Simulation summary

4H-SiC, Mn(Si), Wyckoff 2a site with 4 C neighbours, mean distance 1.88 Å, under the most favourable growth conditions, Δμ_Mn = -0.39 eV and Δμ_Si = -0.59 eV relative to the elemental phases by r2SCAN with HSE06 band edges (remark: not checked against measurements) => charge-state +1 formation energy (E_F at the VB maximum) 1.22 eV, charge-state 0 formation energy (E_F at the VB maximum) 2.68 eV, charge-state -1 formation energy (E_F at the VB maximum) 4.58 eV, charge-state -2 formation energy (E_F at the VB maximum) 7.06 eV, defect formation energy E^f for a mid-gap Fermi level 2.68 eV
ZrO2 [P42/nmc], Re on Zr's site, with the pure elements as reservoirs by HSE06 (remark: a hybrid suits this metal reservoir poorly; not checked against measurements) => charge-state -1 formation energy (E_F at the VB maximum) 12.88 eV